Calculated properties

Formula; Space group; Theory; Result
ScIn3S6; #148; r2SCAN+rVV10; formation energy -1.11 eV per atom
Ti6VO12(0001); #148; r²SCAN; work function 4.05 eV
Sr2Rh3Zn(0001); #166; RPA, on RPBE's structures; adsorption energy of CO in the RPA -2.94 eV
Sr2MgTeO6(110); #12; r2SCAN+rVV10; ionization energy 4.57 eV